Computed values

At the HISS level, the N-H pair (N_O–Hᵢ) in monoclinic hafnium dioxide (No. 14) (O site surrounded by 4 Hf atoms averaging 2.20 Å away, m_tot(q = -1) = 1 μB, m_tot(q = -2) = 0 μB, q = -1 not in its ground-state configuration) (remark: one charge is never the lowest (negative U); the pair isn't bound at some charges; such values missed their lab check) shows a vertical PL energy, conduction band electron captured by the defect at q = -1 of 0.99 eV and a vertical photoionization energy for electron emission from charge state -2 of 5.01 eV.